* gaseous LuO, name: lutetium monoxide: binary-encounter-Bethe (BEB) theory on G0W0 levels//ωB97X-D3(BJ) (remark: not checked against measurements) peak total electron-impact ionization cross section 7.34 Å², electron energy at the peak of the ionization cross section 81 eV
* gaseous Ga(NMe2)3, name: tris(dimethylamido)gallium: binary-encounter-Bethe (BEB) theory on G0W0 levels//ωB97X-D3(BJ) (remark: this method missed its lab check) peak total electron-impact ionization cross section 29.3 Å²
* gaseous AsMe2(NEt2), name: (diethylamino)dimethylarsine: binary-encounter-Bethe (BEB) theory on Hartree-Fock orbitals with an ωB97M-V threshold (remark: this method missed its lab check) peak total electron-impact ionization cross section 22.8 Å²
* gaseous C2H4, name: ethylene: binary-encounter-Bethe (BEB) theory on G0W0 levels//ωB97X-D3(BJ) (remark: this method missed its lab check) peak total electron-impact ionization cross section 5.51 Å²
* gaseous Mo(dmae), name: (2-dimethylaminoethoxo)molybdenum: binary-encounter-Bethe (BEB) theory on G0W0 levels//ωB97X-D3(BJ) (remark: not checked against measurements) peak total electron-impact ionization cross section 23.1 Å², electron energy at the peak of the ionization cross section 72 eV
* gaseous TiCl(NH2), name: amidochlorotitanium: binary-encounter-Bethe (BEB) theory on G0W0 levels//ωB97X-D3(BJ) (remark: not checked against measurements) peak total electron-impact ionization cross section 10.9 Å², electron energy at the peak of the ionization cross section 70 eV
* gaseous GaClI, name: chloroiodogallium: binary-encounter-Bethe (BEB) theory on G0W0 levels//ωB97X-D3(BJ) (remark: this method missed its lab check) peak total electron-impact ionization cross section 12.0 Å²
* gaseous tBuI, name: tert-butyl iodide: binary-encounter-Bethe (BEB) theory on G0W0 levels//ωB97X-D3(BJ) (remark: this method missed its lab check) peak total electron-impact ionization cross section 17.3 Å²
* gaseous SbO2Br, name: bromodioxoantimony: binary-encounter-Bethe (BEB) theory on G0W0 levels//ωB97X-D3(BJ) (remark: this method missed its lab check) peak total electron-impact ionization cross section 10.8 Å²
* gaseous NbFCl2, name: dichlorofluoroniobium: binary-encounter-Bethe (BEB) theory on G0W0 levels//ωB97X-D3(BJ) (remark: not checked against measurements) peak total electron-impact ionization cross section 12.8 Å², electron energy at the peak of the ionization cross section 74 eV
* gaseous TiCl3(hmds), name: (bis(trimethylsilyl)amido)trichlorotitanium: binary-encounter-Bethe (BEB) theory on Hartree-Fock orbitals with an ωB97M-V threshold (remark: not checked against measurements) peak total electron-impact ionization cross section 35.8 Å², electron energy at the peak of the ionization cross section 74 eV
* gaseous AgCl(CO), name: carbonylchlorosilver: binary-encounter-Bethe (BEB) theory on G0W0 levels//ωB97X-D3(BJ) (remark: not checked against measurements) peak total electron-impact ionization cross section 12.0 Å², electron energy at the peak of the ionization cross section 80 eV